First-principles data

crystal  space group  functional  remark  result
Cr4NiS8Zn  #216  r²SCAN  -  field gradient Vzz (Zn) -0.023 ×10²¹ V/m²; field gradient's asymmetry (Zn) 0.00; quadrupole coupling size (Zn) 0.067 MHz; highest NQR line (Zn) 0.020 MHz; field gradient Vzz (Ni) -6.63 ×10²¹ V/m²; field gradient's asymmetry (Ni) 0.00
CSbSc4Si  #63  r²SCAN  -  reflectance (450 nm) 41 %; reflectance (550 nm) 44 %; reflectance (633 nm) 43 %; reflectance (650 nm) 43 %
CuMgMnRh  #119  r²SCAN  -  log moment slope with log volume 0.43; hydrostatic bulk modulus 122 GPa
C16H19OP  #7  r2SCAN+rVV10  -  elastic constant (C44) 6.0 GPa; elastic constant (C55) 9.0 GPa; elastic constant (C66) 7.3 GPa; elastic constant (C15) 1.8 GPa; elastic constant (C25) 0.3 GPa; elastic constant (C35) -2.9 GPa
Ba2PtP2  C2/m  r2SCAN+rVV10  metallic, and in good metals electrons carry most of the heat  bulk over shear modulus 1.88; longitudinal sound speed 3.97 km/s; transverse sound speed 2.21 km/s; mean sound speed 2.47 km/s; Debye temperature 247 K; minimum lattice thermal conductivity 0.53 W/(m K)
CsH8Rb3Zn2  #164  r2SCAN with spin–orbit coupling  -  valence spin splitting 0.00 meV; valence spin splitting coefficient α 0.00 eV Å; conduction spin splitting 0.00 meV; conduction spin splitting coefficient α 0.00 eV Å
K2NaPaTe4  #10  HSE  -  computed band gap 1.66 eV
Br6Fr2Zr  #225  r2SCAN+rVV10  -  nearest neighbours (Zr–Br) 2.64 Å; nearest neighbours (Fr–Br) 3.85 Å
L12 CuNi3  -  r²SCAN  -  reflectance (450 nm) 60 %; reflectance (550 nm) 64 %; reflectance (633 nm) 68 %; reflectance (650 nm) 69 %
Ba2Br2FTe  #72  r2SCAN+rVV10  -  field gradient Vzz (Ba) 6.07 ×10²¹ V/m²; field gradient's asymmetry (Ba) 0.62; quadrupole coupling size (Ba) 34.6 MHz; highest NQR line (Ba) 18.4 MHz; field gradient Vzz (Te) 78.7 ×10²¹ V/m²; field gradient's asymmetry (Te) 0.05
NpO12Ta3Tl2  #166  r²SCAN  -  mean Bader charge (Tl) 0.87 e; mean Bader charge (Np) 2.99 e; mean Bader charge (Ta) 3.07 e; mean Bader charge (O) -1.16 e
AgAuTa  #129  r²SCAN  -  mean interband ε2 from 800 to 2500 nm 45
CdSb4Se7  P-3m1  r2SCAN+rVV10  -  band centre from the valence band top (filled shells, Se 4p) -3.08 eV
Cu3O12V4  #204  r2SCAN+U  -  mean Bader charge (Cu) 1.19 e; mean Bader charge (V) 2.33 e; mean Bader charge (O) -1.08 e
Cs4Ac3BiS8  R-3m  r2SCAN shifted to the HSE06 gap with spin–orbit coupling  -  refractive index at long wavelengths 2.24; electronic permittivity 5.02; refractive index at 589 nm 2.40; birefringence at long wavelengths 0.103; birefringence at 589 nm 0.145; Abbe number 8.4
Mg2TaAlB8  P6/mmm  r²SCAN  -  plasma frequency 5.08 eV; rms Fermi velocity 7.35 ×10⁵ m/s; resistivity times mean free path 15.3 ×10⁻¹⁶ Ω m²; lowest plasma frequency 3.12 eV; highest plasma frequency 5.81 eV; resistivity times mean free path along best axis 11.6 ×10⁻¹⁶ Ω m²
Na2Mn2Fe(PO4)3  C2  r2SCAN+U  -  magnetisation 0.26 T
AuB3Pt6  #1  r²SCAN  -  interband ε2 (3 eV) 14; interband ε2 (5 eV) 9.2
M'-yttrium tantalate  #13  r²SCAN  -  distance to the next valence band 0.09 eV
FeVW  #129  r²SCAN  -  interband ε2 (0.5 eV) 42; interband ε2 (0.75 eV) 37; interband ε2 (1 eV) 34; interband ε2 (1.25 eV) 31; interband ε2 (1.5 eV) 31; interband ε2 (2 eV) 27
O5Pu2  #15  r²SCAN  -  magnetic moment 0.86 μB/atom
uranium diboride  #191  r²SCAN  -  states at the Fermi level 0.66 per eV per atom
GaMnV6  #200  r²SCAN  -  unscreened plasma energy of free electrons 2.80 eV; lowest plasmon 20.40 eV; plasmonic quality −ε1/ε2 at 633 nm 0.27; sunlight absorbed by an opaque piece 34 %; daylight through a 10 nm film 17 %; mean interband ε2 from 800 to 2500 nm 71
Au2BiCa2  #65  r2SCAN+rVV10  -  states at the Fermi level 0.24 per eV per atom